Calculated properties

Within PBEsol on rescaled r²SCAN geometries, a substrate-free layer, 0.98 nm thick, parallel to the (100) plane of cubic triniobium aluminide (Nb₃Al) (No. 223) (7 atomic planes, top and bottom surfaces both Al/Nb-terminated, 300 K, in-plane transport along the more conductive <100> direction) (remark: not checked against measurements; functionals differ widely on its moments) is found to have a width-normalized ballistic conductance at ΔE_F = -0.2 eV of 5.57 G₀/nm, a width-normalized ballistic conductance at ΔE_F = -0.1 eV of 6.05 G₀/nm, a width-normalized ballistic conductance at ΔE_F = +0.1 eV of 4.93 G₀/nm and a width-normalized ballistic conductance at ΔE_F = +0.2 eV of 5.02 G₀/nm.
A substrate-free layer, 0.83 nm thick, parallel to the (101) plane of tetragonal zirconium trialuminide (Al₃Zr) (No. 139) (D0_23, 17 layers, both faces aluminum-terminated, cutting plane 0.49 Å above the next aluminum layer, 300 K, conduction along [010]) was studied in PBEsol + non-self-consistent spin-orbit coupling on rescaled r²SCAN geometries (remark: not checked against measurements), where its width-normalized ballistic conductance at ΔE_F = -0.2 eV equals 4.50 G₀/nm, its width-normalized ballistic conductance at ΔE_F = -0.1 eV equals 3.89 G₀/nm, its width-normalized ballistic conductance at ΔE_F = +0.1 eV equals 4.30 G₀/nm and its width-normalized ballistic conductance at ΔE_F = +0.2 eV equals 4.23 G₀/nm.
Within PBEsol on rescaled r²SCAN geometries, a substrate-free layer, 0.71 nm thick, parallel to the (0001) plane of hexagonal tungsten carbide (WC) (No. 187) (5 atomic planes, W termination on each side, ordered N adsorption on the top surface at 6.8 atoms nm⁻², [11̄00] transport at 300 K) (remark: not checked against measurements) is found to have a width-normalized ballistic conductance at ΔE_F = -0.2 eV of 7.00 G₀/nm, a width-normalized ballistic conductance at ΔE_F = -0.1 eV of 6.91 G₀/nm, a width-normalized ballistic conductance at ΔE_F = +0.1 eV of 5.29 G₀/nm and a width-normalized ballistic conductance at ΔE_F = +0.2 eV of 4.04 G₀/nm.
A substrate-free layer, 1.19 nm thick, parallel to the (111) plane of cubic silver (Ag) (No. 225) (5 atomic layers thick, top surface covered by an ordered nitrogen overlayer at 6.9 atoms nm⁻², T = 300 K, current ∥ [12̄1]) was studied in PBEsol on rescaled r²SCAN geometries (remark: not checked against measurements; functionals differ widely on its moments), where its width-normalized ballistic conductance at ΔE_F = -0.2 eV equals 10.2 G₀/nm, its width-normalized ballistic conductance at ΔE_F = -0.1 eV equals 10.1 G₀/nm, its width-normalized ballistic conductance at ΔE_F = +0.1 eV equals 7.92 G₀/nm and its width-normalized ballistic conductance at ΔE_F = +0.2 eV equals 8.45 G₀/nm.
Within PBEsol on rescaled r²SCAN geometries, a substrate-free layer, 1.91 nm thick, parallel to the (101̄0) plane of hexagonal rhenium (Re) (No. 194) (thickness 16 atomic layers, two Re-terminated surfaces, each cut 0.80 Å above the underlying layer, T = 300 K, I ∥ [0001]) (remark: not checked against measurements) is found to have a ballistic conductance per unit width of 26.4 G₀/nm, a ballistic conductance normalised to cross-sectional area of 1.07 ×10¹⁵ S/m², a Sharvin conductance per unit area relative to the bulk value of 0.700 and a conductivity normalised by its bulk value at the same constant τ of 0.484.
A free-standing 3 nm thick (111) film of Ni (Fm-3m) (15 atomic layers, 300 K, current along [1-21]) was studied in RPBE on rescaled PBEsol geometries (remark: not checked against measurements), where its ballistic conductance per unit width equals 57.3 G₀/nm, its ballistic conductance normalised to cross-sectional area equals 1.44 ×10¹⁵ S/m², its Sharvin conductance per unit area relative to the bulk value equals 0.834, its conductivity normalised by its bulk value at the same constant τ equals 0.846 and its majority-spin fraction of the ballistic conductance equals 32 %.
Within DFT (r2SCAN), a substrate-free layer, 1.79 nm thick, parallel to the (001) plane of orthorhombic platinum silicide (PtSi) (No. 62) (24-atomic-layer slab, both surfaces Si-terminated, unrelaxed spacing of 0.66 Å to the subsurface Pt layer, T = 300 K, transport along [010]) (remark: not checked against measurements) is found to have a ballistic conductance per unit width of 10.2 G₀/nm, a ballistic conductance normalised to cross-sectional area of 0.444 ×10¹⁵ S/m², a Sharvin conductance per unit area relative to the bulk value of 1.03 and a conductivity normalised by its bulk value at the same constant τ of 0.916.
Within RPBE on rescaled r²SCAN geometries, a substrate-free layer, 0.64 nm thick, parallel to the (111) plane of cubic tantalum carbide (TaC) (No. 225) (5 atomic layers, Ta-terminated on both sides, T = 300 K, transport along [101̄]) (remark: not checked against measurements) is found to have a ballistic conductance per unit width of 6.72 G₀/nm, a ballistic conductance normalised to cross-sectional area of 0.802 ×10¹⁵ S/m², a Sharvin conductance per unit area relative to the bulk value of 0.758 and a conductivity normalised by its bulk value at the same constant τ of 0.357.